{"compound": "MoF6 adsorbed on bare θ-TaN(0001), ending in Ta", "system": "molecularly adsorbed at 1.12 per nm²", "method": "rev-vdW-DF2", "remark": "partly dissociated, with a bond stretched by over 18%; the surface is metastable, as it has a lower form; at best metastable, as a reacted form is lower in r2SCAN+rVV10", "shortest bond from adsorbate F to surface Ta [Å]": 1.99}